Computed values

PrH₃ in C2/m
functional: r²SCAN
formation energy: -0.60 eV/atom

SrLa₂ZnO₅ in P2₁/c
functional: r²SCAN
formation energy: -3.03 eV/atom

BiPtO4 in C2/m
functional: r²SCAN+rVV10
formation energy: -0.86 eV/atom

YCoMnF₇ in P2₁/c
functional: r²SCAN+U
formation energy: -3.38 eV/atom

Ni₃MnFeGaO₈ in R3m
functional: r²SCAN+U
formation energy: -1.65 eV/atom

K₃LaBi₂Se₆ in C2/m
functional: r²SCAN+rVV10
formation energy: -1.32 eV/atom

MnCoNi₂Si₂ in P3̄m1
functional: r²SCAN
formation energy: -0.47 eV/atom

SrTiO₂(TeO₃) in P2₁/c
functional: r²SCAN
formation energy: -2.52 eV/atom

CaReO₃ in Pnma
functional: r²SCAN
formation energy: -2.31 eV/atom

Mn₂CoZn in P1
functional: r²SCAN
formation energy: -0.05 eV/atom

vaterite LuBO3 in C2/c
functional: r²SCAN
formation energy: -3.32 eV/atom

Sr₂MgIn₂N₄ in C2/m
functional: r²SCAN
formation energy: -0.56 eV/atom